PbZnS2 [P3m1], Se-on-S substitution (site 4 of 4), sublattice concentration 1/16 by HSE06+D3(BJ) (remark: doubtful: it includes the strain energy of another functional's geometry) => energy of substitution 0.01 eV